DFT results

A Ni dopant on a Zn site (Ni_Zn) in ZnAg₅Sb (space group No. 123) (1 of 4 replaced) was studied in HSE, where its density of states within about 0.4 eV of the Fermi level equals 0.331 states/eV per atom.